Q: What does DFT (LDA) give for Ru3Ir2Si5 (ruthenium iridium silicide) [C2/m, monoclinic]?
A: The theoretical energy band gap is 0.00 eV.

Task: estimate the LAK result for CuRh5Al9 intermetallic [R3, rhombohedral] (9 GPa).
Answer: theoretical energy band gap 0.00 eV

Q: What does evGW0@r²SCAN give for C7H4BrNO [P21, monoclinic] (4 GPa)?
A: The theoretical energy band gap is 4.80 eV.

Task: estimate the TPSSh result for cotunnite-type CaH2 [Pnma, orthorhombic].
Answer: theoretical energy band gap 3.99 eV

Q: What does DFT-HSE06 give for CaTiF6 (calcium titanium fluoride) [Fm-3m, cubic]?
A: The theoretical energy band gap is 6.99 eV.

Task: estimate the TASK result for PbMgSn3Se2Te3 [Amm2, orthorhombic].
Answer: theoretical energy band gap 0.70 eV

Q: What does DFT (LDA) give for LiAgCu4Ga2S8 [Amm2, orthorhombic] ((010) biaxial strain, ε = -2%)?
A: The theoretical energy band gap is 0.00 eV.

Task: estimate the DFT-HSE06 result for CaYPd4Si2P2 [P4mm, tetragonal].
Answer: theoretical energy band gap 0.00 eV

Q: What does DFT-PBEsol give for CaLaAl4 [F-43m]?
A: The theoretical energy band gap is 0.00 eV.

Q: What does DFT-HSE06 give for C [C2/m] (-0.5% uniaxial strain along [100])?
A: The theoretical energy band gap is 4.77 eV.
Experiment gives unstrained C (phase not stated) a band gap of 5.48 eV (extrapolated to 0 K).

Task: estimate the GW (G₀W₀@r²SCAN) result for Pb4Cd2TeSSe4 [C2].
Answer: theoretical energy band gap 0.81 eV

Task: estimate the DFT-PBEsol result for ZrC12 (zirconium carbide) [Fm-3m, cubic].
Answer: theoretical energy band gap 0.00 eV